Computed values

| compound | symmetry | theory | result |
|---|---|---|---|
| As₂Mg₂O₅ | P-1 | r2SCAN with spin–orbit coupling | spin splitting ΔE_VB 0.00 meV; α (VB spin splitting) 0.00 eV Å; conduction band spin-splitting energy 0.00 meV; conduction-band spin-splitting coefficient α 0.00 eV Å |
| Br₆CuI₂K | P-1 | r2SCAN with spin–orbit coupling | spin splitting ΔE_VB 0.00 meV; α (VB spin splitting) 0.00 eV Å; conduction band spin-splitting energy 0.00 meV; conduction-band spin-splitting coefficient α 0.00 eV Å |
| HfS₄Ti | C2/m | r2SCAN with spin–orbit coupling | spin splitting ΔE_VB 0.00 meV; α (VB spin splitting) 0.00 eV Å; conduction band spin-splitting energy 0.00 meV; conduction-band spin-splitting coefficient α 0.00 eV Å |
| BiMoNaO₈S | I-4 | r2SCAN with spin–orbit coupling | spin splitting ΔE_VB 0.00 meV; conduction band spin-splitting energy 450 meV |